Simulation summary

amorphous In-Ga-Zn oxide (In:Ga:Zn = 2:1:2), O atom (bonded to 1 In, 1 Ga and 2 Zn; 2.56 Å from the defect) at two interstitial H from a split H2 (charge 0; as one H on metal and a hydroxyl; the metals nearest to either H are In at 1.9 Å, Zn at 2.4 Å, Zn at 2.4 Å, Zn at 2.5 Å and Zn at 2.5 Å)
functional: LAK on r²SCAN geometries
remark: such values missed their lab check; a learned potential made the glass
quadrupole coupling C_Q of ¹⁷O: 3.29 MHz

amorphous In-Ga-Zn oxide (In:Ga:Zn = 1:4:1), O atom (neighbours Ga at 1.77 Å (which has 4 O), Zn at 1.89 Å (3 O), Zn at 1.97 Å (4 O); 2.94 Å from the defect) at an O vacancy (charge +2; the missing O was bonded to 3 Ga; nearest metals Ga at 2.3 Å, Ga at 2.3 Å, Ga at 2.9 Å, Zn at 3.0 Å and Ga at 3.0 Å)
functional: LAK on r²SCAN geometries
remark: such values missed their lab check; a learned potential made the glass; includes a lasting rearrangement of the glass
quadrupole coupling C_Q of ¹⁷O: 4.35 MHz
field-gradient asymmetry η: 0.78

amorphous multicomponent oxide with In, Ga and Zn cations in a mole ratio of 5:1:6, O atom (bonded to 1 In and 3 Zn; 3.30 Å from the defect) at an O vacancy with one H 2.4 Å away (charge -1; as H on metal; the missing O was bonded to 1 In and 2 Zn; the metals nearest to the vacant site are Zn at 1.5 Å, Zn at 1.6 Å, In at 2.4 Å, Zn at 2.8 Å and Zn at 2.9 Å)
functional: HSE06 on r²SCAN geometries
remark: such values missed their lab check; a learned potential made the glass; it may ionize in a larger cell; metals trap two of the electrons, and in HSE06 such forms are almost never as stable as charge +1
quadrupole coupling C_Q of ¹⁷O: 1.85 MHz

amorphous indium gallium oxide with an atomic In:Ga ratio of 1:5, O atom (bonded to 3 Ga; 3.25 Å from the defect) at an O vacancy holding one H (charge +1; as H on metal; the missing O was bonded to 3 Ga; nearest metals Ga at 1.7 Å, Ga at 2.1 Å, Ga at 2.2 Å, Ga at 3.4 Å and Ga at 3.6 Å)
functional: r2SCAN
remark: such values missed their lab check; a learned potential made the glass; the structure isn't a minimum in HSE06
quadrupole coupling C_Q of ¹⁷O: -3.77 MHz
field-gradient asymmetry η: 0.87